Q: What does DFT-HSE06 give for Cs2UO2Cl4 (C2/m) (+2.25% (001) biaxial strain, out-of-plane dimension fixed) (remark: doubtful)?
A: The conduction-band effective mass is 8.20 m_0.

Task: estimate the GLLB-SC result for Li2ZnBr2I2 (P1).
Answer: conduction-band effective mass 0.50 m_0

Q: What does r2SCAN+D3(BJ) give for ZrSn2S4Se2 (Cm) (+0.8% uniaxial strain along [010])?
A: The conduction-band effective mass is 0.63 m_0.

Q: What does GLLB-SC give for C16H11IO (P1) (pressure: 1 GPa)?
A: The conduction-band effective mass is 2.75 m_0.

Q: What does DFT-r2SCAN give for Na2SnCl4 (Cmmm) (remark: doubtful)?
A: The conduction-band effective mass is 0.70 m_0.

Q: What does DFT-r2SCAN give for Ge4RuP4 (P1) (remark: doubtful)?
A: The conduction-band effective mass is 0.25 m_0.

Q: What does GLLB-SC give for C6H14F2N2O10Sn2 (P-1) (pressure: 2 GPa)?
A: The conduction-band effective mass is 3.61 m_0.

Task: estimate the r2SCAN+D3(BJ) result for C6N6O3 (P21).
Answer: conduction-band effective mass 2.61 m_0

Q: What does PBEsol+D3 give for C38H22 (P21/c) (at 0.5 GPa) (remark: doubtful)?
A: The conduction-band effective mass is 3.22 m_0.

Task: estimate the DFT-PBEsol result for MgTiCl6 (P3).
Answer: conduction-band effective mass 3.14 m_0

Task: estimate the DFT-PBEsol result for In2Ga3Al3P8 (P3m1).
Answer: conduction-band effective mass 0.19 m_0

Task: estimate the rVV10 result for Sn4H8N2S2 (C2/c).
Answer: conduction-band effective mass 0.62 m_0

Task: estimate the r2SCAN+D3(BJ) result for C3H12AlN (R3m) (at 2 GPa) (remark: doubtful).
Answer: conduction-band effective mass 1.68 m_0

Task: estimate the DFT-PBEsol result for Sr2Sb2O7 (C2/m).
Answer: conduction-band effective mass 0.48 m_0

Q: What does DFT-PBEsol give for Na2HgSiS3Se (Cm)?
A: The conduction-band effective mass is 0.21 m_0.

Q: What does rVV10 give for C6H2I2N2O (P212121) (remark: doubtful)?
A: The conduction-band effective mass is 4.69 m_0.

Q: What does DFT-r2SCAN give for ScHfNO2 (I212121)?
A: The conduction-band effective mass is 0.66 m_0.

Task: estimate the SOGGA result for BaSnScNbO6 (R3m).
Answer: conduction-band effective mass 0.92 m_0

Q: What does HSE06+D3 give for C2H4S2 (Pna21) (+0.75% shear strain between [010] and [100]) (remark: doubtful: the cell may not be fully relaxed)?
A: The conduction-band effective mass is 2.37 m_0.

Task: estimate the DFT-PBEsol result for NaMgYI6 (P312) (in the NaMgBiI6 lattice).
Answer: conduction-band effective mass 0.61 m_0

Task: estimate the DFT (LDA) result for BeCd3Te3S (R3m).
Answer: conduction-band effective mass 0.10 m_0

Task: estimate the DFT-r2SCAN result for BaSc2HfO6 (P4/mmm) (in the BaAl2HfO6 lattice).
Answer: conduction-band effective mass 0.51 m_0

Task: estimate the r2SCAN+rVV10 result for C2H8ZnN2O4Te2 (P21/c) (pressure: 8 GPa) (remark: doubtful).
Answer: conduction-band effective mass 0.89 m_0

Task: estimate the DFT-HSE06 result for LuGa3C3 (Cc).
Answer: conduction-band effective mass 0.57 m_0

Task: estimate the DFT-r2SCAN result for CaSbNO2 (I4/mcm).
Answer: conduction-band effective mass 0.27 m_0

Task: estimate the GLLB-SC result for C6N4 (P21/c) ((010) in-plane biaxial strain of +1.6%).
Answer: conduction-band effective mass 1.59 m_0

Q: What does DFT-PBEsol give for LaCuF6 (R-3) (remark: doubtful)?
A: The conduction-band effective mass is 1.87 m_0.

Task: estimate the DFT (LDA) result for Ba2SOCl2 (C2).
Answer: conduction-band effective mass 0.98 m_0

Q: What does DFT-PBEsol give for PbZn3SSe3 (Pmm2)?
A: The conduction-band effective mass is 0.29 m_0.

Q: What does rev-vdW-DF2 give for Sr2Al2Te5 (P-3m1) (in the Ca2Al2Te5 lattice) (remark: doubtful: the gap is so narrow that the bands may be inverted)?
A: The conduction-band effective mass is 0.14 m_0.

Task: estimate the r2SCAN+rVV10 result for C10H10Br2N2Pd (C2/m) (remark: doubtful).
Answer: conduction-band effective mass 1.44 m_0

Q: What does DFT-PBEsol give for RbKBa2Sb2 (P-6m2) (remark: doubtful: the gap is so narrow that the bands may be inverted)?
A: The conduction-band effective mass is 0.26 m_0.